Simulation summary

Compound & Symmetry & System & Theory & Result \\
\hline
La16NiSi11 & P-4 & (211) surface, no spin & DFT-r2SCAN & surface energy σ 0.96 J/m² \\
orthorhombic BaNb$_{8}$O$_{14}$ & Pbam & - & DFT-r2SCAN & net magnetization 0.00 μB per atom \\
Sc8CN3 & R-3m & compare: mixture & RPBE against the same mixture relaxed again & RPBE energy relative to the mixture of competing phases 8 meV/atom \\
rhombohedral Y$_{3}$ScO$_{6}$ & R$\bar{3}$ & neutral missing Sc atom & DFT-r2SCAN & change in total cell magnetization due to one vacancy 1 Bohr magnetons \\
MnSc2O4 & Imma & - & DFT-r2SCAN & theoretical VBM–CBM gap 2.00 eV \\
Ti2IrGa3 & P63/mmc & (10-10) surface & DFT-r2SCAN & surface energy σ 1.38 J/m² \\
cubic Ca$_{3}$Rh$_{4}$Ga$_{4}$ & I$\bar{4}$3m & - & DFT-r2SCAN & area fraction of {100} facets in the Wulff shape 0.0 % \\
tetragonal CaSc$_{8}$In$_{23}$ & P4/mmm & - & DFT-r2SCAN & incompressibility 62 GPa \\